1. Li$_{8}$Ag$_{4}$Bi$_{3}$Sb (P$\bar{4}$3m): MACE-MPA-0 (machine-learned potential) formation energy -0.4 eV per atom
2. ordered Sc$_{0.5}$In$_{0.5}$N (C2/m): SevenNet-l3i5 (machine-learned potential) formation energy -0.8 eV per atom
3. fluorite-type AuIn$_{2}$: PET-MAD-S 1.6 (machine-learned potential) formation energy -0.3 eV per atom [measured: formation enthalpy = -18 kcal/mol (298.15 K)]
4. B20 cobalt monogermanide (P2$_{1}$3): PET-OMat-S (machine-learned potential) formation energy -0.2 eV per atom
5. Ca2Au2Pb (P4/mbm): DFT (LDA) formation energy -0.7 eV per atom
6. CMoN2Nb3 (I4mm): DFT-PBEsol formation energy -0.8 eV per atom
7. TaNb2Si6 (C222): DFT-PBE formation energy -0.5 eV per atom
8. Cs$_{4}$SnGeCl$_{12}$ (R$\bar{3}$m): r2SCAN+D3(BJ)-ATM formation energy -1.8 eV per atom
9. In3Ga3S2Se4 (Cm): PBEsol+D3(BJ) (remark: doubtful: it includes the strain energy of another functional's geometry) formation energy -0.5 eV per atom
10. GeSb$_{2}$Se$_{2}$Te$_{2}$ (R3m), two-dimensional structure, 1-layer: r2SCAN+rVV10 formation energy -0.1 eV per atom
11. Sc$_{2}$Al$_{3}$GaN$_{6}$ (Cm): PET-OMAD-S (machine-learned potential) formation energy -1.3 eV per atom
12. Cs$_{5}$Sr$_{2}$Sb$_{3}$ (I4/mmm): PET-OMat-S+D3(BJ) (machine-learned potential) formation energy -0.6 eV per atom
13. Hf$_{2}$CN (P$\bar{3}$m1): DFT-PBE (remark: doubtful: it includes the strain energy of another functional's geometry) formation energy -1.2 eV per atom
14. hafnium ditelluride (P6$_{3}$mc), two-dimensional structure, 1-layer: PET-OMat-S (machine-learned potential) (remark: doubtful: it includes the strain energy of another functional's geometry) formation energy -0.8 eV per atom
15. InGaAl2N4 (Pm): DFT-PBEsol (remark: doubtful: it includes the strain energy of another functional's geometry) formation energy -0.8 eV per atom
16. lithium metasilicate (Cmc2$_{1}$): DFT-r2SCAN (remark: doubtful: it includes the strain energy of another functional's geometry) formation energy -2.8 eV per atom [measured: formation enthalpy = -1649.5 kJ/mol (single crystal, 298.15 K)]